First-principles data

Bi₃SbTe₆ [R-3m], S-for-Te substitution, ordered alloy, 6c site with 3 Bi nearest neighbors at an average distance of 3.07 Å / r2SCAN+rVV10 / QTAIM charge of the S atom with the defect in the 0 charge state -0.82 e
ordered Mg₀.₅Zn₀.₅O [Pmc2₁], S-for-O substitution, ordered alloy, lattice site 2a, coordination shell Mg ×2, Zn ×2 at avg. 1.98 Å / r2SCAN meta-GGA / QTAIM charge of the S atom with the defect in the +2 charge state -0.28 e / QTAIM charge of the S atom with the defect in the +1 charge state -1.06 e / QTAIM charge of the S atom with the defect in the 0 charge state -1.32 e